Calculated properties

Compound & Space group & System & Method & Remark & Result \\
\hline
interstitial H near the interface of amorphous Al2O3 on SnO(001) & - & 0.0 Å into the SnO from interface 1, bonded to 1 O at charge +1, bonded to 1 Sn at charge -1, Fermi level at the VBM of SnO, against H2 molecules & HSE06+D3(BJ) & one site in one model; includes a wider rearrangement of the stack; the H stays a proton, with its electrons on the stack's own atoms; not checked against measurements & ΔE_f, charge state 0 0.94 eV \\
an extra Sn atom in amorphous Mo2C & - & relaxed from the largest voids, mean over sites & DFT-r2SCAN & a learned potential made the glass & electrons lost by Sn at its resting site (Bader analysis) 0.06 e; Bader atomic volume of Sn in the relaxed resting position 17.7 Å^3; Sn magnetic moment at the energy minimum 0 μB; nearest-neighbor distance of Sn in the relaxed structure 2.45 Å \\
polar orthorhombic (Pca21) HfO2 with N on 3.12% of the anion sites and compensating vacancies on 1.56% of the O sites & - & (001) film at -2% biaxial strain, Hf32O61N2 cell & HSE06 on r²SCAN+rVV10 geometries & not checked against measurements & computed bandgap (counting any defect levels) 4.86 eV \\
lanthanum- and gadolinium-doped Pca2_1 Hf0.5Zr0.5O2 with the two dopants on 3.12% and 3.12% of the cation sites respectively and 1.56% of the O sites vacant for charge compensation & - & stress-free, single Hf15Zr15LaGdO63 special quasirandom structure, collective polarization reversal through the Pbcm intermediate with oxygen crossing the cation planes & HSE06 on r²SCAN+rVV10 geometries & 4f levels left out & computed bandgap (at the transition state) 4.91 eV \\
Si(111), with one OH on each top Si atom & - & ordered monolayer of the silanetriol C18H40O3Si (O-H* + R-Si(OH)3 → O-Si(OH)2R* + H2O, R = octadecyl) & optB88-vdW on rev-vdW-DF2 geometries & not checked against measurements; the silanes aren't cross-linked; a small difference, which magnifies errors & differential reaction energy per molecule from 3.13 to 3.91 molecules/nm² (negative = favorable) -2.2 eV \\
monoclinic hafnium dioxide & - & silicon–carbon defect pair (SiHf–CO), charge -1, spin 1/2, on the O site with 4 Hf at a mean 2.20 Å, about C1 symmetry, nucleus: Hf with 6 O at 2.05 to 2.30 Å and 1 C at 2.51 Å, 2.51 Å from the atom with the most spin & DD-PBE0 on HSE06 geometries & this charge is never the stable one; the isotropic part lacks core polarization & Hf-177 isotropic HFCC 21.5 MHz; ¹⁷⁷Hf dipolar HFC A_dip (A∥ = A_iso + 2A_dip) 2.76 MHz \\
elemental silver & Fm-3m & oxygen interstitial at an edge dislocation with Burgers vector b = 1/2⟨110⟩, Burgers vector b = 1/2⟨110⟩, ξ = ⟨112⟩, glide on (111), linear defect density of 1 per 9.9 Å & DFT-PBEsol & - & d_NN(O) in the bulk 2.21 Å; Löwdin partial charge of O in bulk material -1.02 e \\
gaseous RhH(CO) & - & name: carbonylhydridorhodium & binary-encounter-Bethe (BEB) theory on G0W0 levels//ωB97X-D3(BJ) & not checked against measurements & total electron-impact ionization cross section at 50 eV 10.2 Å²; total electron-impact ionization cross section at 70 eV 10.8 Å²; total electron-impact ionization cross section at 100 eV 10.6 Å²; total electron-impact ionization cross section at 200 eV 8.75 Å²; total electron-impact ionization cross section at 500 eV 5.33 Å²; total electron-impact ionization cross section at 1000 eV 3.28 Å² \\
O2 adsorbed on the Rh (100) facet & - & - & rev-vdW-DF2 & - & d_min(O–Rh), adsorbate O to surface Rh 1.94 Å; O–O bond length in the adsorbate 1.37 Å \\
beta-Si3N4 & P63/m & Ge on Si's site next to interstitial H, net spin 1 μB at charge -2 and 0 μB at charge -3, in a metastable form at charge -2 & DFT-r2SCAN & it has rearranged away from the named sites; one charge is never the lowest (negative U); the pair isn't bound at some charges; such barriers missed their lab check, and real ones can be far lower & classical barrier to electron trapping by the defect in charge state -2, from configuration-coordinate curves 0.03 eV; nonradiative electron capture barrier in the Marcus approximation, charge state -2 before capture 0.02 eV; nonradiative hole capture barrier in the Marcus approximation, charge state -3 before capture 1.15 eV \\
rearranged form of fluorinated α-Al2O3(1-102), with terminal F and bridging F, after adsorbing 6.6 HF per nm² & - & surface area of 1.22 nm² per cell & r²SCAN+rVV10 & a rebuilt layer, which a real surface needn't reach & average Bader charge on added F atoms bonded to 1 Al and 1 H -0.81 e; mean r_F–Al for added F bound to 1 Al and 1 H 1.803 Å; mean d(F–H) for added F coordinated to 1 Al and 1 H 1.136 Å \\
additional Br atom in a-W2N & - & ensemble average over cells, no zero-point contribution & PBEsol on rescaled r²SCAN geometries & not checked against measurements; a site's energy may be too low, if the glass itself settled; the glass itself settled at a saddle, which makes this unsure; a most stable site has a host atom moved to another place, and a lower one may have been missed; an unconverged hop may be higher; leaves out a cell with no converged saddle; for H in metallic glasses such barriers are mostly above the measured ones; a learned potential made the glass & diffusion activation energy E_D 4.22 eV \\